substitutional Rh on a top-layer Ti site of the Si/Ti-terminated C54 TiSi2(131) surface (indices refer to a cell with a < b < c) was studied in RPBE on rescaled rev-vdW-DF2 geometries (remark: the same calculation in rev-vdW-DF2 missed its lab check on pure metals), where its ΔE_sub (Rh from Rh(s), Ti to Ti(s)) equals -0.98 eV and its energy of the impurity at this site relative to the same kind of site 4.6 Å deep (negative means more stable here) equals -1.26 eV.
Ga substituted for a single top-layer Si atom at the Mo/Si-terminated (110) face of the tetragonal phase of MoSi2 was studied in BEEF-vdW on rescaled rev-vdW-DF2 geometries (remark: the same calculation in rev-vdW-DF2 missed its lab check on pure metals), where its substitution energy of Ga for Si (Ga referenced to gas-phase GaH3 minus 3/2 H2, Si to solid Si) equals -1.31 eV and its energy of the impurity at this site relative to the same kind of site 4.5 Å deep (negative means more stable here) equals -0.66 eV.